Simulation summary

clean Ru(0001), band of the antisymmetric C-H stretch of CH2 bonded to C and Ru (one mode per cell) at the reacting site after the step Pt(MeCp)Me3 → C9H15Pt* + H* (Pt(MeCp)Me3 dissociates at a C-H bond of the ring's methyl), supercell cross-section 1.0 nm² by r2SCAN+rVV10 (remark: the product may have lower forms) => mean length of the stretching bonds 1.091 Å, Cartesian force constant between the bond's two atoms (along the bond) 30.6 eV/Å²
OH-terminated α-cristobalite SiO$_2$(101) with 4.9 single Si-OH groups per nm², band of the Hf-O stretch of OH bonded to Hf (mixed with the bend of OH bonded to Hf; the 3rd highest in wavenumber of 3 such; 2 modes per cell) at the reacting site before the step Hf-O-H* + TiCl4 → Hf-O-TiCl3* + HCl (earlier: HfCl4 binds at O-H and loses Cl as HCl, then H2O replaces the grafted group's Cl with OH, releasing HCl (three times)), supercell cross-section 1.6 nm² by rev-vdW-DF2 => mean length of the stretching bonds 2.028 Å
H:Si$_{0.5}$Ge$_{0.5}$(100)-2×1 with both atoms of every dimer singly H-terminated, band of the antisymmetric Si-C stretch of CH3 bonded to Si (mixed with the rock of CH3 bonded to Si; 2 modes per cell) at the reacting site after the step Si-H* + SiMe3(NMe2) → Si-SiMe3* + HNMe2, supercell cross-section 1.2 nm² by rev-vdW-DF2 (remark: one random arrangement of the alloy; the product may have lower forms) => mean length of the stretching bonds 1.885 Å
β-Si$_3$N$_4$(0001) (NH$_2$: 6.0 nm⁻², NH: 6.0 nm⁻²), band of the N-H stretch of weakly hydrogen-bonded NH bonded to two Si (one mode per cell) at the reacting site after the step N-H* + N-HfCl3* → (N)2HfCl2* + HCl (earlier: HfCl4 binds at N-H and loses Cl as HCl), supercell cross-section 1.5 nm² by DFT (PBEsol) (remark: another conformer than in r2SCAN+rVV10; the product may have lower forms) => mean length of the stretching bonds 1.033 Å
hydroxylated monoclinic HfO2(-111), with 2.3 terminal OH and 2.3 bridging OH per nm², band of the antisymmetric Hf-O stretch of O bonded to three Hf and Si (one mode per cell) at the reacting site after the step O-H* + SiH3(NSi2H6) → O-SiH3* + disilazane, 1.3 nm² cell by rev-vdW-DF2 (remark: the product may have lower forms) => mean length of the stretching bonds 2.202 Å
hydroxylated (-111) surface of monoclinic ZrO$_2$ with 4.5 bridging OH groups per nm², band of the antisymmetric Si-C stretch of CH3 bonded to Si (mixed with the rock of CH3 bonded to Si; 2 modes per cell) at the reacting site after the step O-H* + SiMe3(NMe2) → O-SiMe3* + HNMe2, supercell cross-section 1.3 nm² by rev-vdW-DF2 (remark: the product may have lower forms) => mean length of the stretching bonds 1.879 Å
(001)-oriented silicon (2×1 surface, bare apart from the active site), band of the Si-Cl stretch of Cl bonded to Si (one mode per cell) at the reacting site before the step Cl* + H* → HCl(g) (at the two atoms of one dimer (Si-Cl and Si-H)), supercell cross-section 2.4 nm² by r2SCAN+rVV10 => mean length of the stretching bonds 2.076 Å, Cartesian force constant between the bond's two atoms (along the bond) 13.6 eV/Å²
clean Rh(111), band of the W-Cl stretch of Cl bonded to W (one mode per cell) at the reacting site after the step WCl5 → WCl4* + Cl*, supercell cross-section 1.0 nm² by DFT (PBEsol) (remark: the product may have lower forms) => mean length of the stretching bonds 2.277 Å